Simulation summary

LAK with a full core hole on r2SCAN geometries gives an O atom (neighbours Zn at 1.86 Å (which has 3 O), In at 2.03 Å (4 O), In at 2.19 Å (6 O); 2.82 Å from the defect) at an O vacancy (charge +2; the missing O was bonded to 2 In and 1 Ga; nearest metals In at 2.4 Å, In at 2.5 Å, Ga at 2.9 Å, Ga at 3.0 Å and Zn at 3.1 Å) in amorphous InGaZnO4 of low density (5.53 g/cm³) (1 eV broadening, energy scale calibrated to ZnO's measured peak) (remark: such values missed their lab check; a learned potential made the glass) a rising-edge energy at 0.25 Mb in the O K-edge absorption spectrum of 530.29 eV, a centre of gravity of the oxygen K-edge X-ray absorption spectrum over 528–548 eV of 538.20 eV, an E$_{peak}$ (O K-edge XAS, peak 1 of 3) of 530.7 eV, an E$_{peak}$ (O K-edge XAS, 2nd of 3 peaks) of 534.5 eV and an E$_{peak}$ (O K-edge absorption, peak 3 of 3) of 544.1 eV.

LAK with a full core hole on r2SCAN geometries predicts that an O atom (of a hydroxyl; neighbours Zn at 2.11 Å (which has 4 O), In at 2.26 Å (6 O), In at 2.28 Å (5 O); H at 0.977 Å; 0.98 Å from the defect) at interstitial H (charge +1; as a hydroxyl; nearest metals In at 2.6 Å, In at 2.7 Å, Zn at 2.9 Å, In at 2.9 Å and In at 3.1 Å) in a-InGaZnO (In:Ga:Zn = 3:1:1) (broadened by 1 eV, energy scale aligned to the experimental peak of ZnO) (remark: such values missed their lab check; a learned potential made the glass) has a rising-edge energy at 0.25 Mb in the O K-edge absorption spectrum of 533.26 eV, a centre of gravity of the oxygen K-edge X-ray absorption spectrum over 528–548 eV of 539.24 eV, an E$_{peak}$ (O K-edge XAS, peak 1 of 4) of 535.1 eV, an E$_{peak}$ (O K-edge XAS, 2nd of 4 peaks) of 538.2 eV, an E$_{peak}$ (O K-edge absorption, peak 3 of 4) of 542.3 eV and a location of the 4th of 4 maxima in the O K-edge absorption cross-section of 546.8 eV.

LAK with a full core hole on r2SCAN geometries gives an O atom (neighbours Ga at 1.95 Å (which has 5 O), In at 2.11 Å (6 O), In at 2.16 Å (6 O)) in amorphous indium gallium oxide with an atomic In:Ga ratio of 1:1 (quenched sample no. 4, free of defects, convolved with a 1 eV broadening function, energies calibrated on the observed peak of ZnO) (remark: such values missed their lab check; a learned potential made the glass) a rising-edge energy at 0.25 Mb in the O K-edge absorption spectrum of 531.61 eV, a centre of gravity of the oxygen K-edge X-ray absorption spectrum over 528–548 eV of 538.29 eV, an E$_{peak}$ (O K-edge XAS, peak 1 of 3) of 533.9 eV, an E$_{peak}$ (O K-edge XAS, 2nd of 3 peaks) of 538.4 eV and an E$_{peak}$ (O K-edge absorption, peak 3 of 3) of 543.5 eV.

r2SCAN with half a core hole predicts that an O atom (neighbours Zn at 1.89 Å (which has 4 O), Zn at 1.91 Å (4 O), Zn at 2.07 Å (3 O), In at 2.21 Å (7 O); 2.88 Å from the defect) at an O vacancy (charge 0; the missing O was bonded to 1 In and 3 Zn; nearest metals In at 1.5 Å, Zn at 1.5 Å, Zn at 2.4 Å, Zn at 2.9 Å and In at 3.5 Å) in a-InGaZnO (In:Ga:Zn = 5:1:6) (broadened by 1 eV, energy scale aligned to the experimental peak of ZnO) (remark: such values missed their lab check; a learned potential made the glass; it may ionize in a larger cell) has a rising-edge energy at 0.25 Mb in the O K-edge absorption spectrum of 532.03 eV, a centre of gravity of the oxygen K-edge X-ray absorption spectrum over 528–548 eV of 538.96 eV, an E$_{peak}$ (O K-edge XAS, peak 1 of 4) of 534.0 eV, an E$_{peak}$ (O K-edge XAS, 2nd of 4 peaks) of 535.5 eV, an E$_{peak}$ (O K-edge absorption, peak 3 of 4) of 538.7 eV and a location of the 4th of 4 maxima in the O K-edge absorption cross-section of 546.0 eV.